DFT results

| compound | symmetry | case | functional | remark | result | expt. |
|---|---|---|---|---|---|---|
| Y2ZnMnO6 | C2/m | spins ferromagnetic | r2SCAN | - | maximum site-projected spin moment 2.823 μB | - |
| lithium tin fluoride (Li<sub>2</sub>SnF<sub>6</sub>) | P321, #150 | - | PET-MAD-S 1.6 (machine-learned potential) | - | cell volume per atom 11.2 Å³ per atom | - |
| joséite-B (Bi<sub>4</sub>STe<sub>2</sub>) | - | same cell size and shape as Sb<sub>4</sub>Te<sub>2</sub>S | r2SCAN+D3(BJ) | - | Voigt–Reuss–Hill shear modulus 24.20 GPa; VRH Young's modulus 62.61 GPa; elastic tensor component C<sub>11</sub> 100.4 GPa; elastic tensor component C<sub>12</sub> 34.59 GPa; elastic tensor component C<sub>13</sub> 38.65 GPa; elastic tensor component C<sub>33</sub> 52.72 GPa | - |
| intermetallic YNiCu | Pmma, #51 | - | HISS | - | density of states within about 0.2 eV of the Fermi energy 0.427 states/eV per atom | - |
| molybdenum iridium nickel silicide (Mo<sub>3</sub>Ir<sub>2</sub>NiSi<sub>3</sub>) | P3m1, #156 | - | BEEF-vdW | - | density of states within about 0.2 eV of the Fermi energy 0.594 states/eV per atom | - |
| Cs<sub>2</sub>F<sub>5</sub>NaNbO | I4mm, #107 | +1% uniaxial deformation along [110] | LAK | - | theoretical bandgap 0.00 eV | - |
| Bi2O3 | P-421c | - | mTASK | - | theoretical bandgap 2.88 eV | band gap 2.58 eV (β, tetragonal) |
| Br<sub>2</sub>Sr<sub>2</sub>Te | R-3m, #166 | - | r2SCAN+rVV10 | - | theoretical direct gap E<sub>g</sub>,dir 3.643 eV | - |
| O<sub>7</sub>SSn<sub>4</sub> | R3, #146 | +1.5% [0001]/[1-100] shear strain | r2SCANh | - | theoretical bandgap 1.48 eV | - |
| FHS | P2<sub>1</sub>2<sub>1</sub>2<sub>1</sub>, #19 | - | HSE12 | - | theoretical direct gap E<sub>g</sub>,dir 4.119 eV | - |
| FeRh2Se4 | P-1 | - | PBEsol+DMFT | - | largest local d moment surviving at long times in the paramagnet 1.339 μB; largest equal-time local magnetic moment of any d shell 2.028 μB; quasiparticle mass enhancement factor m*/m<sub>b</sub> 2.601 | - |
| ScBi3Fe2O9 | C2/m | - | HSE06 | doubtful | theoretical bandgap 0.72 eV | - |
| titanium zirconium vanadium selenide (TiZrV<sub>2</sub>Se<sub>8</sub>) | P2/m, #10 | P = 1 GPa | r2SCAN+D3(BJ) | - | density of states within about 0.4 eV of the Fermi energy 0.385 states/eV per atom; spin polarization near the Fermi level 56.54 %; maximum site-projected spin moment 1.446 μB | - |
| ordered ZnS<sub>0.25</sub>Se<sub>0.75</sub> | Pmm2, #25 | - | PBEsol | - | directional harmonic mean hole mass ⟨1/m<sub>h</sub>*⟩⁻¹ 0.269 m0; Voigt–Reuss–Hill shear modulus 30.23 GPa; VRH Young's modulus 79.00 GPa; Poisson's ratio (Voigt–Reuss–Hill average) 0.307; longitudinal wave velocity of the polycrystalline aggregate 4.605 km s⁻¹ | - |
| palladium indium germanide (Pd<sub>6</sub>InGe) | Fmmm, #69 | - | PBEsol | - | formation energy -0.32 eV atom⁻¹ | - |
| cobalt platinum nitride (Co<sub>3</sub>PtN) | P-4m2, #115 | - | r2SCAN | not the ground state | formation energy 0.04 eV atom⁻¹ | - |